Task: estimate the r2SCAN+rVV10 result for C6H14ClNO (P21).
Answer: electron effective mass m_n* (density of states) 1.2 m_0, effective density of states in the conduction band at 300 K 3.5e+19 cm^-3, gap to the next-higher conduction band 0.73 eV, m_h 13 m_0, m_dh* 14 m_0 and effective density of states at the valence band edge at 300 K 1.3e+21 cm^-3

Q: What does HSE give for Ag6IF12 (R-3)?
A: The calculated E_g (one spin channel) is 3.48 eV.

Q: What does r²SCAN give for TaVW14 (Cmmm)?
A: The unscreened intraband plasma energy is 6.68 eV, the lowest principal unscreened plasma frequency is 6.61 eV, the absorptance averaged over the solar spectrum in the opaque limit is 38 %, the fraction of daylight transmitted by a 10-nm-thick film is 19 %, the width of the hyperbolic frequency range is 0.00 eV and the interband ε_2 averaged over 800–2500 nm is 28.

Task: estimate the HSE result for Ba3Sb2P (P-62m).
Answer: calculated energy band gap 0.8 eV

Task: estimate the r²SCAN result for Mg2Ag6Ga3 (P-1).
Answer: n(Ag 4d) per atom summed over filled states 9.8, band center ε_4d − E_F of occupied Ag states -5.39 eV, n(Ga 4s) per atom summed over filled states 1.5, band center ε_4s − E_F of occupied Ga states -6.44 eV, n(Ga 4p) per atom summed over filled states 2.8 and band center ε_4p − E_F of occupied Ga states -3.22 eV

Q: What does r²SCAN give for YRuGe (Pnma)?
A: The average QTAIM charge of Y is 1.63 e, the average QTAIM charge of Ru is -1.05 e and the average QTAIM charge of Ge is -0.58 e.

Q: What does r²SCAN give for YAg3Ti4O12 (Im-3)?
A: The PDOS(E_F) of silver 4d orbitals per eV per atom of Ag is 0.70, the PDOS(E_F) of yttrium 4d orbitals per eV per atom of Y is 0.020, the PDOS(E_F) of titanium 3d orbitals per eV per atom of Ti is 0.19 and the PDOS(E_F) of oxygen 2p orbitals per eV per atom of O is 0.15.

Q: What does r2SCAN+rVV10 give for C6H6Cl2KNO3S (P21/c)?
A: The m_dh* is 18 m_0, the effective density of states at the valence band edge at 300 K is 1.9e+21 cm^-3 and the VB1–VB2 splitting is 0.00 eV.